1. ThCr2Si2-type Ru$_2$BaAs$_2$: GGA-PBEsol density of states within about 0.2 eV of the Fermi level 0.361 states/eV per atom